Computed values

| formula | system | theory | remark | thermochemical threshold energy at 0 K [eV] |
|---|---|---|---|---|
| the gas-phase dissociative electron attachment e⁻ + Si2HCl5 → SiCl3 + SiHCl2⁻ | parent molecule: pentachlorodisilane | B2GP-PLYP-D3(BJ)//ωB97X-D3(BJ) | not checked against measurements | 1.01 |